Formula; Symmetry; Functional; Result
tetragonal Mg2PdSi2; I41/amd; PBEsol with the coupling to phonons; Sommerfeld coefficient γ 4.12 mJ/(mol K²)
orthorhombic IrI2F2; Cmmm; optB86b-vdW; "density 7.91 g/cm³; energy above competing phases -43 meV/atom; states at Fermi level 0.29 per eV per atom"
monoclinic NaBeF3; P21; r²SCAN+rVV10; "lowest optical vibration at Γ 73 cm⁻¹; highest vibration at Γ, with the longitudinal shift 1086 cm⁻¹"
BaBr3; P-1; r²SCAN+rVV10; formation energy -1.8 eV/atom
tetragonal BiF5; I4/m; HSE; calculated band gap 4.1 eV
orthorhombic CaMg2Ag; Pnma; r²SCAN; "density 3.32 g/cm³; energy above competing phases -4 meV/atom; cohesive energy 2.31 eV/atom; states at Fermi level 0.37 per eV per atom"
cubic Ca4Ru6ZnGe6; Im-3m; the learned potential PET-MAD, at its own relaxed structure and not DFT's; "volume in a learned potential, at its own relaxed structure 17.90 Å³ per atom; formation energy in a learned potential, at its own relaxed structures -0.317 eV per atom; energy above rivals in a learned potential, at its own relaxed structures 232 meV per atom"
rhombohedral Ti2ON; R-3m; r²SCAN; magnetic moment 0.0 μB/atom